Within OFR2, the zirconium titanium germanide Zr2TiGe2 (space group P4/mbm, tetragonal) (on the lattice of Zr2TiSi2) is found to have an average DOS within approximately ±0.2 eV of the Fermi level of 0.965 states/eV per atom.
Within rev-vdW-DF2, the barium zinc antimonide BaZnSb2 (space group P4/nmm, tetragonal) is found to have an average DOS within approximately ±0.2 eV of the Fermi level of 0.158 states/eV per atom.
Within WC, Sc4AsSe3 (space group Cmmm) (+3% uniaxial strain along [010], other dimensions held) is found to have an average DOS within approximately ±0.2 eV of the Fermi level of 0.519 states/eV per atom.
Within DFT-PBEsol, ordered Sn0.25Ge0.75 (space group R3m, rhombohedral) (at 1 GPa) is found to have an average DOS within approximately ±0.2 eV of the Fermi level of 0.060 states/eV per atom.
Within DFT-PBEsol, Ti5Co3 (space group P4/mmm) (at 9 GPa) is found to have an average DOS within approximately ±0.2 eV of the Fermi level of 0.859 states/eV per atom, a spin polarization near E_F of 0.57 % and a maximum spin magnetic moment on a single atom of 0.296 μB.
Within r2SCAN+rVV10, LiMgPdSn-type CrFeCoGe is found to have an average DOS within approximately ±0.2 eV of the Fermi level of 0.504 states/eV per atom, an avg. Fermi velocity v_F of 1.941 10⁵ m/s, a spin polarization near E_F of 93.67 % and a maximum spin magnetic moment on a single atom of 2.011 μB.
Within TM, Cs2RbNbOF5 (space group I4mm, tetragonal) (+1% biaxial strain in the (100) plane) is found to have an average DOS within approximately ±0.2 eV of the Fermi level of 0.549 states/eV per atom.
Within DFT-r2SCAN, the Pd-Cu-In compound Pd2CuIn (space group P4/mmm, tetragonal) is found to have an average DOS within approximately ±0.2 eV of the Fermi level of 0.214 states/eV per atom, an avg. Fermi velocity v_F of 6.696 10⁵ m/s, a Voigt–Reuss–Hill shear modulus of 57.04 GPa, a VRH Young's modulus of 152.2 GPa, an elastic stiffness constant C11 of 206.4 GPa and an elastic stiffness constant C12 of 118.1 GPa.
Mg2InBi5 (space group I4/mmm) was studied in DFT-PBEsol, where its average DOS within approximately ±0.2 eV of the Fermi level equals 0.600 states/eV per atom, its elastic stiffness constant C13 equals 49.09 GPa, its elastic stiffness constant C33 equals 45.07 GPa and its elastic stiffness constant C44 equals 9.81 GPa.
Within DFT-r2SCAN, the Mg-Ir-Pt-Al compound Mg4IrPtAl2 (space group P-6m2, hexagonal) (-2% biaxial strain in the (0001) plane) (remark: doubtful) is found to have an average DOS within approximately ±0.2 eV of the Fermi level of 0.347 states/eV per atom.
Within TPSS, bct Sn (space group I4/mmm) is found to have an average DOS within approximately ±0.2 eV of the Fermi level of 0.548 states/eV per atom and an avg. Fermi velocity v_F of 15.08 10⁵ m/s.
the titanium molybdenum nitride Ti3MoN4 (space group R-3m, rhombohedral) was studied in DFT-PBEsol, where its average DOS within approximately ±0.2 eV of the Fermi level equals 0.468 states/eV per atom.